DFT results

1. Zr3Tl2C2 (space group R-3m): DFT-r2SCAN formation energy per atom -0.7 eV/atom
2. Bi2Ca4Se (space group I-42d): r2SCAN+rVV10 formation energy per atom -1.4 eV/atom
3. MnCl2 (space group Pmmn): r2SCAN+rVV10 formation energy per atom -1.6 eV/atom; vs measured: MnCl2 (trigonal, R-3m): formation enthalpy -481 kJ/mol (298 K)
4. ZnNi4Tb (space group F-43m): DFT-r2SCAN formation energy per atom -0.4 eV/atom
5. Pt5Ba4Cs (space group Cmcm): DFT-PBE formation energy per atom -0.7 eV/atom
6. Nd3N2SeBr (space group Pnma): r2SCAN+rVV10 formation energy per atom -1.9 eV/atom
7. 2H-NiSrO3: r2SCAN+U formation energy per atom -1.9 eV/atom
8. ScLi3Br6 (space group C2): DFT-r2SCAN formation energy per atom -1.8 eV/atom
9. PtBa2Ge3 (space group P6/mmm): DFT-r2SCAN formation energy per atom -0.8 eV/atom
10. Ru3CeC (space group Pm-3m): DFT-r2SCAN formation energy per atom -0.3 eV/atom
11. LaH2 (space group P63mc): r2SCAN+rVV10 formation energy per atom -0.6 eV/atom; vs measured: LaH2 (Fm-3m): formation enthalpy -48.3 kcal/mol (298 K)
12. Al4ErSr (space group P6/mmm): DFT-r2SCAN formation energy per atom -0.4 eV/atom
13. Ni5Al4Si6H (space group P1), no spin: DFT-r2SCAN formation energy per atom -0.4 eV/atom
14. NiTiAs (space group F-43m): r2SCAN+rVV10 formation energy per atom -0.7 eV/atom
15. chalcopyrite MgGeAs2: DFT-r2SCAN formation energy per atom -0.4 eV/atom
16. Y2O2Se (space group P-3m1): DFT-r2SCAN formation energy per atom -3.4 eV/atom